Compound	System	Functional	Remark	Result
•Si≡(Ge,O,Si) dangling bond near the interface of the HfO2/SiO2/Si0.5Ge0.5(001) stack with the Si0.5Ge0.5 strained to Si	0.4 Å into the Si0.5Ge0.5 from interface 4, the lower (001) face of Si0.5Ge0.5 against SiO2, total charge 0, reaction: Si-H + H′2 → Si-H′ + HH′	r2SCAN+rVV10	one path at one site in one model; the products have a lower arrangement; the same calculation in HSE06 missed its lab check	backward barrier 1.64 eV; energy difference between final and initial states, E_f − Ei 0.68 eV
HF2⁻-mediated Sn–O bond scission in the SnO2 model cluster Sn(OH)3-OSn(OH)3 in water	6 extra explicit H2O, [etchant] = 1 M, incoming ligand coordinates to the metal first	r2SCAN-D4/SMD//B3LYP-D4	this method missed its lab check; no saddle was found, so a constrained structure stands in for it; includes the metal's uptake of water; the metal may hold too few waters; forms with a further bridge, which can be much lower, were left out	fourth transition-state free energy with respect to infinitely separated reactants (tin–oxygen bond cleavage, 25 °C) -121.4 kJ mol⁻¹
tetragonal (P42/nmc) Hf0.5Zr0.5O2 with La on 6.25% of the cation sites and Cl on 3.12% of the anion sites	stress-free, one quasi-random Hf15Zr15La2O62Cl2 cell	r2SCAN+rVV10	the tetragonal cell is distorted, and is tetragonal only on average	density (ρ) 7.987 g cm⁻³; effective polar phonon frequency 245 cm⁻¹
amorphous In-Zn oxide (In:Zn = 2:1)	O atom (bonded to 2 In and 1 Zn; 3.01 Å from the defect) at an O vacancy (charge 0; the missing O was bonded to 3 In; nearest metals In at 1.6 Å, In at 2.0 Å, In at 2.4 Å, Zn at 3.1 Å and In at 3.5 Å)	r²SCAN	such values missed their lab check; a learned potential made the glass	C_Q(¹⁷O) 4.35 MHz; asymmetry parameter η of the electric field gradient tensor 0.56